Computed values

dissociative attachment of a free electron to AuCl(N₂) (gas phase, products Au(N₂)⁻ and Cl) by B2GP-PLYP-D3(BJ)//ωB97X-D3(BJ) (remark: not checked against measurements) -> 0 K thermochemical threshold energy 1.92 eV
reaction C2* → 2 C* on Ru/Si-terminated CsCl-type RuSi(110) by harmonic transition-state theory on r2SCAN+rVV10//rev-vdW-DF2 (remark: the same calculation in rev-vdW-DF2 missed its lab check on barriers; the surface itself rearranges; only an estimate, as no saddle converged) -> log10 of the rate constant of the forward reaction in s⁻¹ at 200 °C -0.5, log10 of the rate constant of the forward reaction in s⁻¹ at 300 °C 1.9, log10 of the rate constant of the forward reaction in s⁻¹ at 400 °C 3.5, log10 of the reverse rate constant in s⁻¹ at 300 °C, per site at unit coverages 0.6
CoH(PF₃)* fragmentation step giving CoH* + PF₃* on an Co(0001) slab by harmonic transition-state theory on r2SCAN+rVV10//rev-vdW-DF2 (remark: the same calculation in rev-vdW-DF2 missed its lab check on barriers; a ligand is bound by another atom than usual) -> log10 of the rate constant of the forward reaction in s⁻¹ at 200 °C 5.8, log10 of the rate constant of the forward reaction in s⁻¹ at 300 °C 7.0, log10 of the rate constant of the forward reaction in s⁻¹ at 400 °C 7.9
OH-terminated amorphous HfO₂ (6.7 OH nm⁻²), reaction O-H* + HfCp2Me2 → O-Hf(C5H5)2Me* + CH4 (HfCp2Me2 = bis(cyclopentadienyl)dimethylhafnium) at a full inhibitor layer of acetylacetone (enol) (bound by Hacac + OH* → C5H7O2* + H2O; 3.3 per nm²), A = 1.19 nm², P = 10 Pa by transition-state theory on rev-vdW-DF2//r2SCAN+rVV10 (remark: not checked against measurements; a spectator ligand has slipped on or left its metal; a surface atom is drawn up, over an unknown barrier; an unconfirmed saddle; one patch of a glass that a learned potential made; with estimated vibrations) -> log10 of the net turnover frequency in s⁻¹ at 150 °C, neglecting competing reactions -22.6, log10 of the net turnover frequency in s⁻¹ at 250 °C, neglecting competing reactions -18.8, log10 of the net turnover frequency in s⁻¹ at 350 °C, neglecting competing reactions -16.2
ZrO₂, tetragonal, S.G. P42/nmc, 6.25% of cation sites occupied by Ce, lattice-matched to the polar phase's (001) plane under -2% biaxial strain, own minimum-energy orientation, cation disorder from a single Zr₃₀Ce₂O₆₄ SQS by r2SCAN+rVV10 -> effective coordination number of cerium 7.7, average bond length of Ce 2.282 Å, effective coordination number of zirconium 6.9, average bond length of Zr 2.153 Å, effective coordination number of oxygen 3.5, average bond length of O 2.160 Å
Be + Ar system (two neutral atoms in free space), projectile: Ar, target: Be at rest, energy: lab frame, scattering: classical, potential: repulsive part, state: lowest found by scalar-relativistic r2SCAN (remark: not checked against measurements) -> nuclear stopping cross section at 543 eV 322 eV Å², nuclear stopping cross section at 1630 eV 437 eV Å², nuclear stopping cross section at 5433 eV 554 eV Å², nuclear stopping cross section at 16298 eV 574 eV Å²
a free-standing (112) film of 8 cation layers cut from tetragonal (P42/nmc) Hf0.5Zr0.5O2, indexed on a 3.6 × 3.6 × 5.2 Å cell, Hf and Zr in alternate planes, with 2 H2O taken up on each face per 37 Å² cell by r2SCAN+rVV10 (remark: this method missed its lab check; it may have no barrier to the lower form; only metastable) -> surface energy γ (mean of both faces, relative to the crystal and free H2O at 0 K) 0.34 J m⁻²
Si-terminated bare CoSi₂(111) surface (outermost trilayer Si-Co-Si), surface Co atom (bonded to 7 Si, and to Cl of the adsorbate; 0.5 Å below the adsorbate-free surface's top heavy atom) beside adsorbed atomic Cl, surface coverage 0.91 nm⁻² by r2SCAN+rVV10 -> shortest Co–Si bond length 2.30 Å, distance from Co to its farthest bonded Si neighbor 2.39 Å, substrate–adsorbate bond distance d(Co–Cl) 2.39 Å
hafnium diboride (HfB₂) (space group P6/mmm), hafnium vacancy migration, self-diffusion, chemical potentials bounded by the elemental phases or spontaneous vacancy formation, competing compounds not considered by optB86b-vdW on r2SCAN geometries (remark: the same calculation in r2SCAN missed its lab check; may not be converged with the cell's size; diffusion in real samples may be far faster) -> Hf-rich activation energy for diffusion via equilibrium vacancies 11.29 eV, B-rich activation energy for diffusion via equilibrium vacancies 8.17 eV
wurtzite BeO (space group P63mc), Ge on Be's site, charge +2, no free-carrier scattering, 1e20 defects/cm³, averaged over directions by HSE06 (partly with r2SCAN force constants) + T-matrix and Boltzmann transport (remark: the same calculation in r2SCAN missed its lab check on dopants that give free carriers; the defect's scattering is probably a little low) -> phonon heat conductivity at a temperature of 200 K 203 W/(m K), phonon heat conductivity at a temperature of 400 K 132 W/(m K), phonon heat conductivity at a temperature of 600 K 96.9 W/(m K)
(0001)-oriented α-Al₂O₃ with its surface hydroxylated to 15.3 bridging OH per nm², C atom (in C7H9Ru; bonded to 3 C and Ru) of the adsorbed product of the step O-H* + Ru(EtCp)2 → O-Ru(EtCp)* + EtCpH, surface coverage 0.73 nm⁻² by r2SCAN+rVV10 (remark: the product may have lower forms) -> lower end of the C–C bond-length range 1.44 Å, largest bond length d(C–C) 1.50 Å, bonded C–Ru distance 2.10 Å, vertical position with respect to the top non-H surface atom prior to adsorption 3.4 Å
(CH₃)₃CN_ads on tungsten (110) by rev-vdW-DF2 (remark: this method missed its lab check) -> E_f [CH₄(g)/NH₃(g)/H₂(g) reference] 0.54 eV